Computed values

[DFT-r2SCAN] SnIrCa in P4/nmm (remark: without LO-TO splitting): ω_max(Γ) = 207 cm^-1
[DFT-PBEsol] Ga2PdLaSi in Imm2: atomic volume = 18.5 Å³ per atom
[PET-OMat-S (machine-learned potential)] RbZnAs in P-6m2: Hill shear modulus = 18.59 GPa, Young's modulus E in the Hill approximation = 45.73 GPa, elastic stiffness constant C11 = 83.88 GPa, elastic stiffness constant C12 = 23.39 GPa, elastic stiffness constant C13 = 6.59 GPa, elastic stiffness constant C33 = 37.97 GPa
[DFT-PBEsol] GaTl2AgF6 in P-3m1: bulk modulus B0 = 14 GPa
[DFT-PBEsol] Sn3As2SeS5 in P1, biaxially strained by -0.5% in the (010) plane: atomic volume = 24.9 Å³ per atom
[MGGAC] Au4Sc2Mg2B in I4/mmm, same cell size and shape as Mg2Sc2Ir4B: density of electronic states g(E) within roughly 0.2 eV on either side of the Fermi level = 0.499 states/eV per atom
[HSE12] Ti2AlAg in P4/mmm (remark: doubtful: a missing or small moment may come from starting with too little spin, or none): lowest optical-branch frequency at the BZ center (negative for an imaginary mode) = 163.9 cm^-1
[DFT-HSE06] Zn2Be2TeSe3 in Pm: atomic volume = 21.3 Å³ per atom
[r²SCAN+D3(BJ)] delafossite YCuO2 in R-3m, -2% uniaxial strain along [11-20]: calculated Eg = 2.85 eV [measured: unstrained YCuO2 (phase not stated): optical gap 3.5 eV]
[DFT-r2SCAN] TaSiP2 in Amm2: atomic volume = 15.6 Å³ per atom
[DFT-HSE06] Rb2K3AgO2Te in Pmm2, +3% biaxial strain in the (100) plane, other dimensions held: calculated Eg = 2.46 eV
[DFT-PBEsol] ZnCdMg2Te2Se2 in Pmm2 (remark: without LO-TO splitting): ω_max(Γ) = 272 cm^-1
[PET-OMat-S (machine-learned potential)] AgNi4 in R-3m: elastic stiffness constant C44 = 53.50 GPa, VRH Poisson's ratio = 0.327, polycrystalline longitudinal elastic wave velocity vl = 5.261 km/s, polycrystalline transverse sound velocity = 2.670 km/s, elastic Debye temperature θD = 386.8 K
[MACE-MPA-0 (machine-learned potential)] orthorhombic zinc silicon nitride, biaxially strained by +1% in the (001) plane: atomic volume = 10.8 Å³ per atom
[MACE-MPA-0 (machine-learned potential)] SnGe7Si4 in P1: atomic volume = 23.1 Å³ per atom
[DFT-PBEsol] Pt2Ir in P-3m1: ρ = 21.92 g/cm3, mean nearest-neighbour (NN) spacing = 2.719 angstrom, cell parameter a = 2.758 angstrom, c-axis lattice parameter = 6.694 angstrom, average distance from the Ir site to its 12 nearest neighbors = 2.739 angstrom
[DFT-r2SCAN] PdNaCsH2 in I4mm, (001) in-plane biaxial strain of +1.5%, no out-of-plane cell relaxation (remark: without LO-TO splitting): ω_max(Γ) = 1752 cm^-1
[DFT-r2SCAN] Mg2SeTe in R-3m, at 2 GPa: atomic volume = 22.5 Å³ per atom
[GW (G0W0@HSE06)] C40 CrSi2 in P6222: calculated direct band gap = 1.073 eV [measured: smallest direct gap 0.67 eV (optical absorption)]
[DFT-PBEsol] In2CdTe2Se2 in C2 (remark: doubtful): ⟨ε∞⟩ = 9.466, long-wavelength refractive index n∞ averaged over polarisation directions = 3.077
[MACE-MPA-0 (machine-learned potential)] Ga2Ni2La in I4/mmm: atomic volume = 18.1 Å³ per atom
[MS1] Ni3Mo in Pm-3n: E_form = 0.00 eV atom⁻¹
[PBEsol+D3(BJ)] Sr2CaTe3 in P-3m1: calculated direct band gap = 2.308 eV
[HSE06+D3(BJ)] Sn3SeS5 in R3, under uniaxial strain of -2.25% in the [11-20] direction (remark: without LO-TO splitting): ω_max(Γ) = 353 cm^-1
[CHGNet 0.3.0 (machine-learned potential)] Pd3AuW2 in Pmm2, uniaxial [001] strain of +2.4%, laterally clamped: E_strained − E_unstrained = 6.680 meV atom⁻¹, σ (uniaxial, tension positive) = 5.354 GPa
[DFT-r2SCAN] IrTi in Pnma: cell parameter a = 5.230 angstrom, length of lattice vector b = 4.374 angstrom, c-axis lattice parameter = 5.294 angstrom, ρ = 13.17 g/cm3, mean nearest-neighbour (NN) spacing = 2.553 angstrom
[HISS+SOC] AgLiPtSb in F-43m: atomic volume = 16.8 Å³ per atom
[HISS] Bi3Cd2Ca2K4Sb in Fmm2: calculated Eg = 0.95 eV
[DFT-HSE06] GeSO in Cm: calculated Eg = 1.99 eV
[HSE06+D3] ZrHfBr8 in P2: calculated Eg = 4.06 eV
[HSE12] Sn2ZnBeAs4 in I-4: atomic volume = 23.6 Å³ per atom
[DFT-r2SCAN] AlWV in I4mm: atomic volume = 14.7 Å³ per atom